According to r2SCAN, CdCuTiZn in Pmmm, no. 47 has a volume per atom of 15.7 Å3/atom.
At the PBEsol level, AlLa2O6Y in R-3, no. 148 shows a n_avg (long-wavelength limit, mean over directions) of 2.183 and a birefringence Δn (ne − no) of -0.108.